formula & space group & system & method & remark & result \\
\hline
a-InGaZnO$_{4}$ (cooling rate 3 K/ps) & - & O atom (bonded to 3 In and 1 Ga; 3.52 Å from the defect) at interstitial H (charge -1; as H on metal; nearest metals Ga at 1.6 Å, Zn at 2.0 Å, Zn at 2.4 Å, Ga at 3.1 Å and Zn at 3.1 Å) & LAK on r2SCAN geometries & such values missed their lab check; a learned potential made the glass; usually not the lowest form at this charge & oxygen-17 quadrupolar coupling C_Q 2.93 MHz \\
wurtzite GaN & P63mc & Ga on N's site, charge 0, spin 1, about C3v symmetry, nucleus: Ga with 4 N at 1.93 to 1.96 Å, 4.98 Å from the atom with the most spin, mean of 6 alike & r2SCAN on HSE06 geometries & - & ⁶⁹Ga quadrupole coupling constant -5.66 MHz; spin-up minus spin-down electron count in the atom's Voronoi cell 0.009 electrons \\